Computed values

rhombohedral HfLi₈O₆ [No. 148] by SevenNet-l3i5+D3(BJ) (machine-learned potential) -> volume per atom 8.7 A^3/atom